Computed values

Compound & Space group & Method & Cell volume per atom [A^3/atom] \\
\hline
LiSrP & P4/nmm & HSE06 & 21.6 \\